Computed values

Task: estimate the PET-MAD-S 1.6 (machine-learned potential) result for RaLi2GeSe4 in I-42m (-0.8% uniaxial strain along [100]).
Answer: V/N 27.4 Å^3/atom

Q: What does r²SCAN+D3(BJ) give for MgHg5S6 in R32 (on the lattice of MgHg5Se6)?
A: The calculated E_gap is 0.00 eV.